B1 magnesium monoxide, Sc_Mg–Sc_Mg pair, charge 0, spin 1, about D2h symmetry, nucleus: O with 5 Mg at 2.06 to 2.13 Å and 1 Sc at 2.17 Å, 2.17 Å from the atom with the most spin, mean of 4 alike by r2SCAN on HSE06 geometries -> quadrupole coupling eQVzz/h of ¹⁷O -0.68 MHz, net spin on the atom (in its Voronoi cell) 0.032 electrons
low-density a-InGaZnO₄ (ρ = 5.53 g/cm³), O vacancy with one H 2.4 Å away (charge 0; as H on metal; the missing O was bonded to 2 In and 1 Zn; the metals nearest to the vacant site are In at 1.9 Å, In at 2.3 Å, Zn at 2.4 Å, In at 3.2 Å and Zn at 3.3 Å) by HSE06 on r2SCAN geometries (remark: not checked against measurements; a learned potential made the glass; this form is never the stable one in HSE06) -> standard deviation of the whole ESR pattern from In, Ga and H hyperfine splittings 502.8 mT, standard deviation of the whole ESR pattern from In, Ga and H hyperfine splittings (without the nucleus that adds most) 20.7 mT, participation ratio of the spin (as a share of a cell of about 170 atoms) 0.025
bare Pd(111), ordered monolayer of the phosphonic acid C10H6F17O3P (R-PO(OH)2 → RPO3H* + ½ H2, R = 1H,1H,2H,2H-perfluorodecyl), 3.05 molecules per nm², 1 per cell by BEEF-vdW on rev-vdW-DF2 geometries (remark: this kind of calculation missed its lab check; r2SCAN+rVV10's magnetism here may be an artefact; such changes were mostly too negative) -> change in work function on coating 0.67 eV
adsorbed atomic Cl on Si-terminated NiSi₂(111) precovered with N(CH₃)₂ at 3.5 × 10¹⁴ cm⁻², 1.15 nm² cell by rev-vdW-DF2 -> shortest bond from adsorbate Cl to surface Si 2.15 Å
polar Pca2₁ Hf₀.₅Zr₀.₅O₂ with cation-site fractions of 6.25% La and 6.25% Ta, clamped to the polar phase's (001) plane at +2% biaxial strain, in its own lowest orientation, one quasi-random Hf14Zr14La2Ta2O64 cell by r2SCAN+rVV10 -> mean Bader charge of La 2.16 e, mean Bader charge of Hf 2.73 e, mean Bader charge of Zr 2.69 e, mean Bader charge of Ta 3.03 e, mean Bader charge of O -1.35 e
Al(N(CH₃)₂)3* + Ti(CH₃)Cl₃* → Al(N(CH₃)₂)3Cl* + Ti(CH₃)Cl₂* on the Al-terminated Al₃Ti(110) surface by optB88-vdW//rev-vdW-DF2 (remark: this method puts whole depositions too far uphill) -> reaction energy (each species adsorbed separately) 0.45 eV
amorphous indium zinc oxide with an atomic In:Zn ratio of 1:2, O atom (bonded to 2 In and 2 Zn at 1.96 to 2.23 Å), defect-free, quenched sample 5 by LAK on r2SCAN geometries (remark: such values missed their lab check; a learned potential made the glass) -> quadrupole coupling C_Q of ¹⁷O 2.69 MHz
the reaction CH* → C* + H* on Rh(211) precovered with 5.6 C per nm², 1.07 nm² cell by harmonic transition-state theory on optB88-vdW//rev-vdW-DF2 (remark: the same calculation in rev-vdW-DF2 missed its lab check on clean surfaces' barriers; the layer rearranges into a lower form than its reference; the layer has a lower arrangement that the search missed; the surface itself rearranges; counts from the reactant's rearranged layer) -> log10 of the forward rate constant in s⁻¹ (200 °C) 1.5, log10 of the forward rate constant in s⁻¹ (300 °C) 3.6, log10 of the forward rate constant in s⁻¹ (400 °C) 5.1, log10 of the backward rate constant in s⁻¹ (300 °C, per site at unit coverages) 7.1
substitutional Ga on the Si site near the interface of SiO₂ on the polar faces of GaN, 3.5 Å into the amorphous SiO2 from interface 1, the Ga face, (0001), of GaN against SiO2, at a site bonded to 4 O by HSE (remark: one site in one model; this method missed its lab check) -> isotropic O-17 hyperfine coupling of the atom with the most spin (charge state 0) -51.5 MHz
cyclo[CH2CH2CH2CH2CH2] adsorbed on Si-terminated Mo5Si3(110) by rev-vdW-DF2 -> longest C-C bond length within the adsorbate 1.55 Å
Pd at the (11-21)[1-100] symmetric tilt grain boundary in hcp Ru, substituting for Ru 3.2 Å from the boundary plane, one solute atom per 0.84 nm² by r²SCAN (remark: this method missed its lab check) -> segregation energy from a substitutional site in bulk Ru (negative if bound) -0.03 eV
WHF₅ + AlH₃ → WH₂F₄ + AlH₂F (gas-phase ligand exchange) by transition-state theory with Eckart tunneling on PW6B95-D3(BJ)//ωB97X-D3(BJ) (remark: not checked against measurements; in ωB97M-V at 300 °C it's limited by collisions, so only an upper bound; one step's saddle wasn't found in DFT; overstated, as the saddle lies below the reactants; the pair may be trapped as a complex) -> log10 of the rate constant in cm³ molecule⁻¹ s⁻¹ (100 °C, high-pressure limit) -9.4, log10 of the rate constant in cm³ molecule⁻¹ s⁻¹ (200 °C, high-pressure limit) -9.3, log10 of the rate constant in cm³ molecule⁻¹ s⁻¹ (300 °C, high-pressure limit) -9.3, log10 of the rate constant in cm³ molecule⁻¹ s⁻¹ (400 °C, high-pressure limit) -9.2
buckled-dimer Si₀.₅Ge₀.₅(100)p(2×2) surface without adsorbates, reacted H2O2 (split into OH (on Ge and Si) and OH (on Si)), coverage 0.82 per nm² by r2SCAN on r2SCAN+rVV10 geometries (remark: one random arrangement of the alloy; other products may be lower) -> shift of the vacuum level by the adsorbate (relative to the adsorbate-free surface) -0.30 eV
monatomic hydrogen adsorbed on the (110) facet of IrAl terminated by both Al and Ir after uptake of 9.8 fluorine adatoms per square nanometer, 1.02 nm² cell by rev-vdW-DF2 (remark: the surface itself rearranges; the layer has a lower arrangement that the search missed; the search may have missed a lower arrangement of the layer; may include a further rebuilding of the surface) -> shortest bond from adsorbate H to surface Ir 1.63 Å
superlattice built from repeated rutile TiO₂/HfO₂ (101) bilayers, 1 and 3 cation planes in turn, stress-free, space group Pc, the ideal rutile cell's axes by GGA-PBEsol (remark: not checked against measurements; the cell is polar, so this may be a frozen ferroelectric's response; undoped rutile TiO2 comes out much too soft) -> ionic polarization from formal charges 8.8 μC/cm²
AlN(10-10), with one NH2 on each top Al and one H on each top N, reaction NH2* + H2O2 → OOH* + NH3 (surface group's replacement), 0.93 nm² cell by transition-state theory on r2SCAN+rVV10 (remark: not checked against measurements; other bonds change too) -> log10 of the rate constant of crossing the barrier in s⁻¹ (from the adsorbed state, 300 °C) 4.9, log10 of the rate constant of crossing the barrier in s⁻¹ (from the adsorbed state, 400 °C) 5.9